DFT results

| Crystal | Space group | Case | Functional | Remark | Result |
|---|---|---|---|---|---|
| SrGeN2 | P21/c | (001) surface, 7.9 Å film | r2SCAN+SOC | - | IP 3.34 eV |
| SrCuBiSe3 | P21/m | (010) surface, 8.2 Å film | BEEF-vdW | - | computed energy band gap 1.19 eV |
| ScZr2Al3 | Imma | - | PET-OMAD-S (machine-learned potential) | - | B$_{0}$ 92 GPa |
| Mo3SnS7Te | P3m1 | Cr substituting for Mo (site 1 of 3), 1 in 9 | r²SCAN | doubtful: it includes the strain energy of another functional's geometry | ΔE$_{sub}$ 1.15 eV |
| Ta$_{2}$Ir$_{2}$Au | P4/mbm | neutral Au vacancy, periodic cell with 30 atoms | PBEsol | - | density of states within about 0.4 eV of the Fermi energy 0.618 states/eV per atom |
| Au$_{12}$AgIn$_{3}$ | Amm2 | neutral In-on-Au antisite (site 2 of 6), periodic cell with 32 atoms | r²SCAN | - | density of states within about 0.4 eV of the Fermi energy 0.286 states/eV per atom |
| Ba3SeTe2 | P-3m1 | - | LDA | - | atomic volume 38.2 Å3/atom |
| CsRb$_{2}$Au$_{3}$Sb$_{2}$ | R-3m | - | PET-OMat-S (machine-learned potential) | - | atomic volume 36.5 Å3/atom |
| Na$_{8}$SbSe$_{7}$ | P-6m2 | short dopant–dopant distance | PBEsol | doubtful: the moment doesn't fit the electron count, so bands are partly filled on this k-mesh | net magnetic moment of the simulation cell (spin only) 1 μB; largest atomic spin magnetic moment 0.198 μB |
| magnesium orthogermanate (010) | Pbam | 9.0 Å thin film | TASK | - | IP 6.51 eV |
| Sc$_{2}$RuNi | Fm-3m | neutral Ni-on-Ru antisite, periodic cell with 32 atoms | r²SCAN | - | mean outward displacement of first-shell atoms from the defect site 0.000 Å; max. displacement of host atoms 0.006 Å |
| MoGeO$_{2}$ | R-3m | - | PBEsol | - | formation energy -1.32 eV per atom |